DFT results

Crystal	Symmetry	Functional	Remark	Bulk modulus [GPa]
Ta₄NbBi	Amm2, no. 38	SevenNet-l3i5 (machine-learned potential)	doubtful: it relaxed to a cell whose proportions differ from the given one's by over 8%	169
BaMgS₂	Pmmn, no. 59	vdW-DF3-opt1	-	54
TiMoN	Imma, no. 74	PBEsol	-	232
AgHgBi₂As₂	Pm, no. 6	r2SCAN	-	41
InAl₇N₅P₃	Pm, no. 6	PBEsol	-	125
MgBi₄O₈	P1̄, no. 2	PBEsol	-	87
TiNbMoZn	P4mm, no. 99	PET-OMat-S (machine-learned potential)	-	142
K₂PdS₂	Cmc2₁, no. 36	PBEsol	-	36
NbMoCu	P4/nmm	PET-OMat-S (machine-learned potential)	-	187
Sr₂Au₃Pb	R3̄m, no. 166	HISS	-	57
AlSnCu	Ima2, no. 46	HSE06	-	82
Pb₅SnTe₆	C2/m, no. 12	rev-vdW-DF2	-	39
NaAlNH	P63mc	PBEsol	-	83
Mg₅S₄Se	R3m, no. 160	MACE-MPA-0 (machine-learned potential)	-	54
PtF2Br2	Cmmm	r²SCAN+D3(BJ)	-	29
Mg6Hf2ZrIn3	C2/m	SevenNet-0 (machine-learned potential)	-	68
LaRhTe	F4̄3m, no. 216	PBEsol	-	99
CsInRuH₆	P312, no. 149	r2SCAN	-	40
RhNiSi₄	R3̄m, no. 166	PBEsol	-	169
GeZr₂O₆	Cm, no. 8	SevenNet-l3i5 (machine-learned potential)	-	139
MgMnSn	P4/nmm, no. 129	PBEsol	-	61
Na₂Ba	P6₃/mmc, no. 194	PBEsol	-	9
Pb₂HgSeTe₂	P1, no. 1	MACE-MPA-0 (machine-learned potential)	-	23
V3Mo	Cmcm	MACE-MPA-0 (machine-learned potential)	-	212
CuAgB2O4	C2	MACE-MPA-0+D3(BJ) (machine-learned potential)	-	71
Cs₂PuBr₆	P3̄m1, no. 164	PBEsol	-	12
MgZrIrTl	F-43m	SG4	-	139
GaB₃N₃P	R3m, no. 160	PBEsol	-	226
In₅P₃As₂	Imm2, no. 44	PET-MAD-S 1.6+D3(BJ) (machine-learned potential)	-	63
La₂PtSe	R3̄m, no. 166	PET-OMat-S (machine-learned potential)	-	60
Lu₂TiO₅	C2/c, no. 15	SevenNet-l3i5 (machine-learned potential)	-	154
TiMo₂SiC₄	P3m1, no. 156	PBEsol	-	210